DFT results

K4HgP2 (space group R-3m), Sr on the K site (SrK) (10-fold site), 1 in 16 | PBE+D3(BJ) | calculated maximum gap around the Fermi energy: 0.914 eV | calculated electronic gap between occupied and empty levels: 0.000 eV
ordered W0.5Mo0.5Si2 (space group Cmmm) | PBE (remark: without LO-TO splitting) | maximum zone-center phonon frequency (no LO-TO splitting): 434 cm⁻¹